- LaPb3/AlGaSb2 (110) metal-semiconductor junction: r2SCAN with HSE06 band edges (remark: this method failed its lab check) electron barrier 0.59 eV, hole barrier 0.26 eV
- NbSe2/single-layer WS2 junction: r2SCAN+rVV10 with HSE06 band edges (remark: this method failed a lab check: a barrier's change between two contacts, against spectra) electron barrier 1.731 eV, hole barrier 0.336 eV